ordered In₀.₇₅Ga₀.₂₅P₀.₂₅As₀.₇₅(112̄0) (space group P3m1, no. 156), 4.2 Å thick
functional: HISS
calculated band gap: 2.70 eV

Nb-Pt-Ag-Pd compound Nb₂Pt₂Ag₅Pd₃ (space group Cm, no. 8)
functional: LDA (VWN)
remark: doubtful: it includes the strain energy of another functional's geometry
energy of mixing from NbPtPd4 and NbPtAg4 in the Cmmm structure: -30.05 meV/atom

Mg2Zn3Se4Te (space group R3m), (11-20) surface, 4.1 Å film
functional: HSEsol+SOC
electron affinity: 3.10 eV

Ca-Pt compound Ca₄Pt₃ (space group R3̄m, no. 166), (0001) slab, 7.9 Å thick
functional: WC
density of states within about 0.2 eV of the Fermi level: 0.291 states/eV per atom

SrRhO6I (space group P312), (11-20) surface, 5.2 Å film
functional: HISS+SOC
electron affinity: 4.10 eV

ordered In₀.₅Ga₀.₅P (space group R3̄m, no. 166), Hg-on-In substitution, 1 out of 8
functional: DFT (PBEsol)
remark: doubtful: the moment doesn't fit the electron count, so bands are partly filled on this k-mesh
net spin moment of the cell: 0.554 μB
largest spin moment on one atom: 0.050 μB

Ti-Al compound Ti₄Al₃, slab model of the (0001) surface, with a thickness of about 11 Å
functional: DFT (r2SCAN)
remark: doubtful: the cells may be in different spin or electronic states, so their differences needn't come from the stated change
work function: 4.33 eV

V-Ni compound V₈Ni (space group I4/mmm, no. 139)
functional: hybrid DFT (HSE06)
calculated band gap: 0.00 eV

SnSi2N4 (space group Pm)
functional: DFT (r2SCAN)
lattice constant a: 7.896 Å
lattice constant b: 3.065 Å
lattice constant c: 7.985 Å
density: 4.493 g/cm³
mean distance to the nearest neighbour: 1.769 Å
β of the conventional cell: 118.0 °

SrCaAuP (strontium calcium gold phosphide) (space group Cm, no. 8)
functional: DFT (PBEsol)
remark: doubtful
hole mass (harmonic mean over directions): 1.549 m_e

CrMnSe4 (space group P2/m), sheet, 1 layer
functional: r2SCAN+rVV10
cleavage energy: 0.42 J/m2

Ti₃TaC (titanium tantalum carbide) (space group C2/m, no. 12), O-on-C substitution, 1 out of 6
functional: DFT (r2SCAN)
substitution energy: -3.87 eV